{"compound": "SrVSbO6", "space_group": "Cm", "method": "AK13", "remark": "doubtful", "hole mass (harmonic mean over directions) [m_e]": 3.374}
{"compound": "Ta3Mo", "space_group": "C2/m", "system": "(100) surface, 13.8 Å film", "method": "DFT (PBEsol)", "work function [eV]": 4.79}
{"compound": "CrV2S4", "space_group": "P-1", "method": "hybrid DFT (HSE06)", "density of states within about 0.4 eV of the Fermi level [states/eV per atom]": 0.096, "largest spin moment on one atom [μB]": 2.780}
{"compound": "intermetallic ScPt2Ag", "space_group": "I4/mmm, #139", "system": "Ta-for-Sc substitution (TaSc), 1 of 8 replaced", "method": "DFT (PBEsol)", "density of states within about 0.4 eV of the Fermi level [states/eV per atom]": 0.373}
{"compound": "intermetallic ScTiCo4Ga6", "space_group": "Amm2, #38", "method": "vdW-DF-cx", "volume [Å³ per atom]": 14.2}
{"compound": "W2V2S7Se", "space_group": "Cm", "system": "neutral W vacancy (next to 5 S and 1 Se), 24-atom cell", "method": "DFT (r2SCAN)", "density of states within about 0.4 eV of the Fermi level [states/eV per atom]": 0.292, "spin polarisation near the Fermi level [%]": -31.10, "net spin moment of the cell [μB]": 3.888, "largest spin moment on one atom [μB]": 0.961}
{"compound": "barium gallium silicide (Ba2GaSi3)", "space_group": "Fmmm, #69", "system": "neutral Ga self-interstitial (Ga_i), 24-atom supercell", "method": "DFT-LDA", "density of states within about 0.4 eV of the Fermi level [states/eV per atom]": 0.530}
{"compound": "Sc6Si2GeBr6", "space_group": "C2/m", "method": "rev-vdW-DF2", "density of states within about 0.4 eV of the Fermi level [states/eV per atom]": 0.247, "energy of mixing from Sc2GeBr2 and Sc2SiBr2 in the R-3m structure [meV/atom]": 0.327}
{"compound": "LaCoBN(100) surface", "space_group": "P4/nmm, #129", "system": "film thickness 5.5 Å", "method": "HSEsol+SOC", "density of states within about 0.2 eV of the Fermi level [states/eV per atom]": 0.218}
{"compound": "AuHS", "space_group": "Aem2, #39", "system": "ultrathin sheet, 2 ML", "method": "HSE06+D3", "computed smallest direct gap [eV]": 3.043}
{"compound": "intermetallic CoPt5(110) surface", "space_group": "P4/mmm, #123", "system": "film thickness 7.7 Å", "method": "DFT (PBEsol)", "mean distance to the nearest neighbour [Å]": 2.615, "distance between the film's outermost nuclei [Å]": 5.771, "shortest distance between two atoms [Å]": 2.496}
{"compound": "Sr3SiN3", "space_group": "R-3, #148", "method": "DFT (r2SCAN)", "formation energy [eV per atom]": -1.08}
{"compound": "intermetallic MgPd4Sn2(0001) surface", "space_group": "R-3m, #166", "system": "film thickness 21.7 Å", "method": "DFT-LDA", "work function [eV]": 4.67}
{"compound": "potassium aluminum oxide (K3AlO3)", "space_group": "C2/m, #12", "system": "Pb-for-Al substitution (PbAl), 1 of 4 replaced", "method": "DFT (PBEsol)", "substitution energy [eV]": 5.99}
{"compound": "Bi3SbP4S4", "space_group": "P1, #1", "method": "rVV10", "hole mass (harmonic mean over directions) [m_e]": 0.335, "shear modulus (Hill average) [GPa]": 12.22, "Young's modulus (Hill average) [GPa]": 31.00, "highest zone-centre vibration of the computed cell [cm⁻¹]": 426.2, "energy of mixing from SbPS and BiPS in the P1 structure [meV/atom]": -3.873, "Poisson's ratio (Hill average)": 0.268}
{"compound": "strontium calcium gallium germanide (Sr2CaGa2Ge2)", "space_group": "Immm, #71", "system": "neutral vacancy on the Ca sublattice (VCa), 35-atom supercell, elemental reference states", "method": "hybrid DFT (HSE06)", "remark": "doubtful: it includes the strain energy of another functional's geometry", "formation energy [eV]": 2.63}
{"compound": "yttrium palladium boride (Y2Pd6B)", "space_group": "R-3m, #166", "system": "(0001)-oriented surface, film thickness 13.9 Å", "method": "hybrid DFT (HSE06)", "computed band gap [eV]": 0.00}
{"compound": "francium thallium chloride (FrTlCl3)", "space_group": "Fm-3m, #225", "method": "PET-MAD-S 1.6+D3(BJ) (machine-learned potential)", "formation energy [eV per atom]": -1.66}
{"compound": "Cr3Si-type V3Ni", "method": "DFT (PBEsol)", "volume [Å³ per atom]": 12.2}
{"compound": "potassium vanadium antimonide", "space_group": "P6/mmm, #191", "method": "DFT (r2SCAN)", "density of states within about 0.4 eV of the Fermi level [states/eV per atom]": 0.566}
{"compound": "intermetallic MgZr3Co2(101) surface", "space_group": "P4/mmm, #123", "system": "film thickness 5.9 Å", "method": "DFT (PBEsol)", "surface energy [J/m²]": 1.83}
{"compound": "Rh2Sb", "space_group": "Pnma", "system": "neutral Rh vacancy (site 2 of 2), 24-atom cell, Rh-rich", "method": "PET-MAD-S 1.6 (machine-learned potential)", "formation energy [eV]": 0.60}
{"compound": "intermetallic LaCoAl", "space_group": "P2_1/c, #14", "method": "DFT (r2SCAN)", "formation energy [eV per atom]": -0.32}
{"compound": "Hf2CoGe2", "space_group": "P4/mbm", "system": "(100) surface, 12.4 Å film", "method": "DFT (PBEsol)", "work function [eV]": 3.84}